Calculated properties

Task: estimate the r²SCAN result for Bi3RuTa12O36 (P1).
Answer: bulk modulus K 101 GPa

Task: estimate the r²SCAN result for the hafnium niobium carbide Hf2NbC3 (Pnma).
Answer: bulk modulus K 268 GPa

Task: estimate the r²SCAN result for kappa-Mo4Zr9B.
Answer: bulk modulus K 136 GPa

Task: estimate the r²SCAN result for V4W3Al intermetallic (R3m).
Answer: bulk modulus K 205 GPa